Calculated properties

Hf3Zr2Pt2 [C2/m] was studied in r2SCAN meta-GGA, where its resistivity × MFP, worst axis equals 28.7 ×10⁻¹⁶ Ω m².

ErTmO2Se [P21/m] was studied in r2SCAN meta-GGA, where its minimum thulium–oxygen bond distance d_min equals 2.16 Å, its minimum erbium–oxygen bond distance d_min equals 2.19 Å and its minimum erbium–selenium bond distance d_min equals 2.91 Å.

La3Zn2Al4 [C2/m] was studied in r2SCAN meta-GGA, where its Zn-site V_zz equals 5.55 ×10²¹ V/m², its (V_xx − V_yy)/V_zz at the Zn site equals 0.13, its magnitude of the Zn quadrupole coupling constant equals 16.4 MHz and its highest Zn NQR frequency equals 4.90 MHz.

Mn2Fe [P-62m] was studied in r2SCAN meta-GGA, where its bare Drude plasma energy equals 4.61 eV, its minimum Drude plasma frequency over polarization directions equals 4.35 eV, its lowest bulk plasmon energy equals 8.91 eV, its negative of the ratio of the real to the imaginary part of the permittivity at 633 nm equals 0.14, its percentage of solar radiation absorbed by an opaque slab equals 41 % and its daylight transmittance of a 10 nm film equals 21 %.

Within r2SCAN meta-GGA, La3Rh2Ag2Si4 [Immm] (remark: metallic, and in good metals electrons carry most of the heat) is found to have a Pugh's ratio B/G of 2.01, a v_l of 5.05 km/s, a transverse acoustic velocity of 2.76 km/s, an average elastic wave velocity v_m of 3.08 km/s, a Θ_D of 334 K and a κ_L,min of 0.78 W m-1 K-1.

Within r²SCAN+rVV10, Cs6Au2Br3Cl [C2/m] is found to have a VB1–VB2 splitting of 0.00 eV.

SrNpO4 [C2/m] was studied in r2SCAN meta-GGA, where its absolute local spin moment on Np including SOC equals 0.89 μ_B and its total spin moment (SOC included) equals 0.94 μB per formula unit.

GaTi4N2S [P-6m2] was studied in r2SCAN meta-GGA, where its B_0 equals 176 GPa.

RhPdZn4 [C2/m] was studied in r2SCAN meta-GGA, where its elastic tensor component C44 equals 77.4 GPa, its elastic tensor component C55 equals 43.0 GPa, its elastic tensor component C66 equals 73.3 GPa, its elastic tensor component C15 equals 24.4 GPa, its elastic tensor component C25 equals 8.8 GPa and its elastic tensor component C35 equals -25.3 GPa.

Within r²SCAN+rVV10, K4ZrTe4 [P4_2/nmc] is found to have a minimum zirconium–tellurium bond distance d_min of 2.73 Å and a minimum potassium–tellurium bond distance d_min of 3.52 Å.

C14H16FN5O3 [P-1] was studied in r²SCAN+SOC, where its spin-orbit-induced spin splitting in the valence band equals 0.00 meV, its valence-band spin-splitting strength α_v equals 0.00 eV Å, its conduction-band spin splitting Δ_c equals 0.00 meV and its SOC-induced spin-splitting parameter α (conduction band) equals 0.00 eV Å.

CuPtRhS4 [Imma] was studied in r2SCAN meta-GGA, where its Cu 3d orbital occupancy per atom equals 9.7, its normalized first moment of the occupied Cu 3d projected density of states about the VBM equals -2.05 eV, its Pt 5d orbital occupancy per atom equals 8.3, its normalized first moment of the occupied Pt 5d projected density of states about the VBM equals -4.30 eV, its Rh 4d orbital occupancy per atom equals 7.8 and its normalized first moment of the occupied Rh 4d projected density of states about the VBM equals -2.66 eV.

K3SrMg2Cl9 [P-3m1] was studied in r²SCAN+rVV10, where its K 3p orbital occupancy per atom equals 6.0, its normalized first moment of the occupied K 3p projected density of states about the VBM equals -11.78 eV, its Cl 3p orbital occupancy per atom equals 5.8 and its normalized first moment of the occupied Cl 3p projected density of states about the VBM equals -1.28 eV.

Within r²SCAN+U, cesium cobaltinitrite (Cs3Co(NO2)6) [Fm-3] is found to have a Cs 5p orbital occupancy per atom of 6.0, a normalized first moment of the occupied Cs 5p projected density of states about the VBM of -6.10 eV, a Co 3d orbital occupancy per atom of 7.5, a normalized first moment of the occupied Co 3d projected density of states about the VBM of -1.86 eV, a N 2p orbital occupancy per atom of 2.5 and a normalized first moment of the occupied N 2p projected density of states about the VBM of -7.02 eV.

Within HSE06 hybrid DFT, perovskite calcium hafnium sulfide is found to have a theoretical VBM–CBM gap of 2.34 eV.

Within r²SCAN+rVV10, PaOSI [R3m] is found to have a ΔE_f of -2.33 eV/atom.